r2SCAN gives CaGa [Pm-3m, no. 221] a total magnetic moment per atom of 0.00 μ_B/atom.
r²SCAN+D4 gives (HF)4(ClF) [P21] a total magnetic moment per atom of 0.00 μ_B/atom.
r²SCAN+rVV10 gives Mg2P2Se6 [P2, no. 3] a total magnetic moment per atom of 0.00 μ_B/atom.
r²SCAN+rVV10 gives K2ZnBr4 [P21/m] a total magnetic moment per atom of 0.00 μ_B/atom.
r2SCAN gives CdThSe3 [Cmcm] a total magnetic moment per atom of 0.00 μ_B/atom.
r²SCAN+rVV10 predicts that Sr2AgPH2 [P63/mmc] has a total magnetic moment per atom of 0.00 μ_B/atom.
PBE gives YRuRhB2 [Fdd2] a total magnetic moment per atom of 0.00 μ_B/atom.
r²SCAN+rVV10 gives Y4C2SeI2 [P-3m1, no. 164] a total magnetic moment per atom of 0.00 μ_B/atom.
r²SCAN+rVV10 gives EuCuCl4 [Fddd, no. 70] a total magnetic moment per atom of 1.00 μ_B/atom.
r²SCAN+rVV10 predicts that PdAs2 [C2/c, no. 15] has a total magnetic moment per atom of 0.00 μ_B/atom.
HSE06 gives K2RhGaH6 [Fm-3m, no. 225] a total magnetic moment per atom of 0.00 μ_B/atom.
r²SCAN+rVV10 predicts that LiCa2ScSe4 [Cmmm] has a total magnetic moment per atom of 0.00 μ_B/atom.